Calculated properties

Within transition-state theory on rev-vdW-DF2//r2SCAN+rVV10 (no better than guessing on published processes), the initial uptake of tetrakis(dimethylamido)molybdenum after the inhibitor acetylacetone (enol) (100 Pa; a layer with a one-molecule gap in each cell wherever it stays) on clean TiN(100) versus amorphous SiO2 with a surface OH density of 4.1 per nm² (10 Pa precursor partial pressure) (remark: this method missed its lab check on sticking probabilities; first steps on ideal surfaces, not a film's selectivity; one patch of a glass that a learned potential made; the slab has a lower form; this approach missed its lab check on selectivity; uptake on SiO2 may be too high; uptake on TiN(100) is rough) is found to have a log₁₀(r(TiN(100))/r(SiO2)), T = 150 °C of -36.8, a log₁₀(r(TiN(100))/r(SiO2)), T = 250 °C of -31.8 and a log₁₀(r(TiN(100))/r(SiO2)), T = 350 °C of -28.8.